crystal & case & method & remark & result \\
\hline
hydroxylated α-Al$_{2}$O$_{3}$(0001) surface with 5.1 terminal and 5.1 bridging OH groups per nm² & surface O atom (bonded to 2 H and Al; donating an H bond to O; 0.3 Å below the adsorbate-free surface's top heavy atom) beside intact adsorbed acetic acid, coverage 0.73 × 10¹⁴ cm⁻² & HSE06 ΔSCF on r2SCAN+rVV10 geometries & a bond of the surface opens & E$_{B}$(O 1s) (adsorbate-free surface E$_{vac}$ = 0, calibrated to one experimental line) 539.61 eV; ΔE$_{B}$(O 1s) relative to the substrate line 3.12 eV \\
bare 4H-SiC(11$\bar{2}$0) & O atom (bonded to C, and to Si of the surface) of intact adsorbed acetic acid, coverage 0.93 × 10¹⁴ cm⁻² & PBEsol ΔSCF on r2SCAN+rVV10 geometries & at best metastable, as a reacted form is lower & E$_{B}$(O 1s) (adsorbate-free surface E$_{vac}$ = 0, calibrated to one experimental line) 536.91 eV \\
bare (010) face of beta-Ga$_{2}$O$_{3}$ & surface O atom (bonded to 2 Ga, and to Hf of the adsorbate; 0.1 Å below the adsorbate-free surface's top heavy atom; one of 2 alike) beside reacted HfCl4 (split into Cl3Hf (on Ga and O) and Cl (on Ga)), coverage 0.73 × 10¹⁴ cm⁻² & r2SCAN ΔSCF on r2SCAN+rVV10 geometries & its lab check passed, but had no case like this; the surface is metastable, as it has a lower form; other products may be lower & E$_{B}$(O 1s) (adsorbate-free surface E$_{vac}$ = 0, calibrated to one experimental line) 536.04 eV; ΔE$_{B}$(O 1s) relative to the substrate line -0.30 eV; initial-state term of ΔE$_{B}$(O 1s) relative to the substrate line -0.19 eV; final-state (screening) contribution to the O 1s binding energy shift from the substrate line -0.11 eV \\
fluorinated wurtzite ZnO(10-10), with 11.9 F per nm² & surface O atom (bonded to H and 2 Zn; 1.9 Å below the adsorbate-free surface's top heavy atom) beside reacted hexafluoroacetylacetone (enol) (split into C5HF6O2 (on Zn) and H (on O)), coverage 0.75 per nm² & PBEsol ΔSCF on r2SCAN+rVV10 geometries & its lab check passed, but had no case like this; the surface is metastable, as it has a lower form; other products may be lower & E$_{B}$(O 1s) (adsorbate-free surface E$_{vac}$ = 0, calibrated to one experimental line) 538.65 eV; ΔE$_{B}$(O 1s) relative to the substrate line 1.46 eV \\
hydroxylated monoclinic ZrO2(-111), with 4.5 bridging OH per nm² & surface O atom (bonded to 2 Zr, and to Zr of the adsorbate; 0.4 Å below the adsorbate-free surface's top heavy atom) beside the adsorbed product of the step (O)2Zr(NEtMe)2* + H2O → (O)2Zr(NEtMe)(OH)* + HNEtMe (earlier: Zr(NEtMe)4 binds at O-H and loses NEtMe as HNEtMe, then the grafted group loses NEtMe as HNEtMe to another O-H), coverage 0.75 per nm² & PBEsol ΔSCF on r2SCAN+rVV10 geometries & its lab check passed, but had no case like this; the product may have lower forms & E$_{B}$(O 1s) (adsorbate-free surface E$_{vac}$ = 0, calibrated to one experimental line) 534.42 eV; ΔE$_{B}$(O 1s) relative to the substrate line -0.41 eV \\
HfO$_{2}$(001) (monoclinic, hydroxylated, bridging OH at 7.6 nm⁻²) & surface O atom (bonded to 2 Hf, and to C of the adsorbate; 0.1 Å below the adsorbate-free surface's top heavy atom) beside reacted hexafluorobutadiene (turned into C4HF6 (with H from the slab, on Hf and O)), coverage 0.95 × 10¹⁴ cm⁻² & HSE06 ΔSCF on r2SCAN+rVV10 geometries & its lab check passed, but had no case like this; other products may be lower & E$_{B}$(O 1s) (adsorbate-free surface E$_{vac}$ = 0, calibrated to one experimental line) 537.94 eV; ΔE$_{B}$(O 1s) relative to the substrate line 2.63 eV \\
bare Ta(110) slab & O atom (bonded to 3 Ta of the surface; one of 3 alike) of reacted RuO4 (split into ORu (on Ta) and 3 × O (on Ta)), coverage 0.81 × 10¹⁴ cm⁻² & RPBE ΔSCF on r2SCAN+rVV10 geometries & its lab check passed, but had no case like this; other products may be lower & O 1s binding energy (referenced to the Fermi level, calibrated to one measured line) 530.57 eV \\
OH/H-terminated Si(100)-(2×1) (one of each per dimer, all OH on the same side of the dimer row) & O atom (in O2S; bonded to S, and to Si of the surface; one of 2 alike) of reacted SO2 (inserted into a surface Si-Si bond), coverage 0.85 × 10¹⁴ cm⁻² & PBEsol ΔSCF on r2SCAN+rVV10 geometries & its lab check passed, but had no case like this; the surface is metastable, as it has a lower form; other products may be lower & E$_{B}$(O 1s) (adsorbate-free surface E$_{vac}$ = 0, calibrated to one experimental line) 536.66 eV \\
bare Mo(110) slab & O atom (in C11H10Co2O5; bonded to C) of the adsorbed product of the step CCTBA → CO* + C11H10Co2O5* (CCTBA dissociates at its Co-C bond), coverage 0.89 × 10¹⁴ cm⁻² & RPBE ΔSCF on r2SCAN+rVV10 geometries & its lab check passed, but had no case like this; the product may have lower forms; a charge-transfer final state, so the main line may lie higher & O 1s binding energy (referenced to the Fermi level, calibrated to one measured line) 532.65 eV \\
bare Pd(111) slab & O atom (bonded to H and C; donating an H bond to O) of intact adsorbed acetylacetone (enol), coverage 0.95 × 10¹⁴ cm⁻² & r2SCAN ΔSCF on r2SCAN+rVV10 geometries & its lab check passed, but had no case like this & O 1s binding energy (referenced to the Fermi level, calibrated to one measured line) 532.17 eV \\
AlN(10$\bar{1}$0) fully covered with Al-OH and N-H groups (one OH per top Al, one H per top N) & surface O atom (bonded to 2 H and Al; donating an H bond to Cl, donating an H bond to O; level with the adsorbate-free surface's top heavy atom) beside intact adsorbed AlCl3, coverage 1.08 × 10¹⁴ cm⁻² & PBEsol ΔSCF on r2SCAN+rVV10 geometries & its lab check passed, but had no case like this; the surface is metastable, as it has a lower form; a bond of the surface opens & E$_{B}$(O 1s) (adsorbate-free surface E$_{vac}$ = 0, calibrated to one experimental line) 538.61 eV \\
Ru(0001)-(2×2) with 0.25 ML of O in hcp sites & surface O atom (bonded to 2 Ru, and to C of the adsorbate; 0.4 Å above the adsorbate-free surface's top heavy atom) beside intact adsorbed CpH, coverage 0.99 × 10¹⁴ cm⁻² & PBEsol ΔSCF on r2SCAN+rVV10 geometries & its lab check passed, but had no case like this; a bond of the surface opens & O 1s binding energy (referenced to the Fermi level, calibrated to one measured line) 530.89 eV \\